DFT results

Task: estimate the r2SCAN+rVV10 result for barium lanthanum selenide (BaLa$_2$Se$_4$) (I-42d).
Answer: volume per atom 28 A^3/atom

Q: What does r²SCAN give for bismuth scandium selenide (BiScSe$_3$) (Pnma)?
A: The volume per atom is 27 A^3/atom.